[PBEsol+D3] β-gallium(II) sulfide, applied [11-20]–[1-100] shear of +6.75%: theoretical lowest direct bandgap = 1.644 eV [experimental value: unstrained GaS (hexagonal, P63/mmc): smallest direct gap = 3.05 eV]
[GW (G₀W₀@r2SCAN)] La2Sn2O7 (space group Fd-3m): theoretical energy gap = 4.66 eV [experimental value: band gap = 4.3 eV (pyrochlore)]